Simulation summary

transition-state theory on r2SCAN+rVV10 run on bare W(110), reaction [C3H4F3S]* + HfCl4 → Cl* + [C3H4F3S]HfCl3 at a full inhibitor layer of CF3C2H4SH (bound by CF3C2H4SH → C3H4SF3* + ½ H2; 6.1 per nm²), less one molecule per cell,, 1.48 nm² cell, gas at 10 Pa (remark: not checked against measurements; from a constrained structure, not a true saddle; the reference layer relaxed to a lower form; the top may be a constrained point on the way into the layer; with estimated vibrations) finished: log10 of the net rate per site in s⁻¹, ignoring competing reactions (150 °C) = -17.3, log10 of the net rate per site in s⁻¹, ignoring competing reactions (250 °C) = -14.2, log10 of the net rate per site in s⁻¹, ignoring competing reactions (350 °C) = -12.0
transition-state theory on r2SCAN+rVV10 run on bare Cu(111), reaction Ru(EtCp)(dmpd) → C14H19Ru* + H* (by C-H scission; Ru(EtCp)(dmpd) = (2,4-dimethylpentadienyl)(ethylcyclopentadienyl)ruthenium) at a full inhibitor layer of acetylacetone (enol) (bound by Hacac → C5H7O2* + ½ H2; 2.7 per nm²), 1.48 nm² cell, gas at 10 Pa (remark: not checked against measurements; an unconfirmed saddle; assumes that the H is carried off; the inhibitors move aside, over an unknown barrier; with estimated vibrations) finished: log10 of the net rate per site in s⁻¹, ignoring competing reactions (150 °C) = -17.2, log10 of the net rate per site in s⁻¹, ignoring competing reactions (250 °C) = -14.1, log10 of the net rate per site in s⁻¹, ignoring competing reactions (350 °C) = -12.0
transition-state theory on optB88-vdW//r2SCAN+rVV10 run on hydroxylated (0001) face of hexagonal La2O3 at an areal OH density of 10.0 nm⁻², reaction O-H* + HfCl4 → O-HfCl3* + HCl at a full inhibitor layer of butanethiol (bound by BuSH + OH* → C4H9S* + H2O; 5.8 per nm²), lateral cell area 1.20 nm², under 10 Pa of gas (remark: not checked against measurements; a higher saddle may lie on the way; from a constrained structure, not a true saddle; other bonds change too; the slab has a lower form; the surface has many forms, and lower ones may exist; with estimated vibrations) finished: log10 of the net rate per site in s⁻¹, ignoring competing reactions (150 °C) = -22.4, log10 of the net rate per site in s⁻¹, ignoring competing reactions (250 °C) = -18.2, log10 of the net rate per site in s⁻¹, ignoring competing reactions (350 °C) = -15.3
transition-state theory on r2SCAN+rVV10 run on amorphous MoO3 surface bearing 4.1 OH groups per square nanometer, a model of the native oxide on Mo metal, reaction O-H* + Ru(EtCp)(dmpd) → O-Ru(EtCp)* + Hdmpd (Ru(EtCp)(dmpd) = (2,4-dimethylpentadienyl)(ethylcyclopentadienyl)ruthenium), lateral cell area 1.46 nm², under 10 Pa of gas (remark: this method missed its lab check on sticking probabilities; an electron probably moves on adsorption; an upper limit; from a constrained structure, not a true saddle; its electronic state is in doubt; one patch of a glass that a learned potential made; the adsorbed molecule is an ion; with estimated vibrations) finished: log10 of the net rate per site in s⁻¹, ignoring competing reactions (150 °C) = -1.9, log10 of the net rate per site in s⁻¹, ignoring competing reactions (250 °C) = 0.7, log10 of the net rate per site in s⁻¹, ignoring competing reactions (350 °C) = 1.9, log10 of the net rate per site in s⁻¹, ignoring competing reactions (450 °C) = 1.5